Computed values

We ran PBEsol on Pt2InGa3 in Pn-3m and found that its energy of mixing from PtIn2 and PtGa2 in the Fm-3m structure is 45.52 meV/atom.